Calculated properties

A Si atom (in C3H8Si; bonded to 3 C, and to O of the surface) of the adsorbed product of the step O-SiMe3* + H → O-SiMe2(CH2)* + H2 (earlier: SiMe3(NMe2) binds at O-H and loses NMe2 as HNMe2) on α-cristobalite SiO2(101) with 4.9 single silanols per nm² (coverage 0.61 per nm²) was studied in HSE06 ΔSCF on r2SCAN+rVV10 geometries (remark: not checked against measurements; the product may have lower forms), where its Si 2p3/2 BE shift relative to gas-phase TMSDMA (Si bonded to N and 3 C) equals 0.83 eV.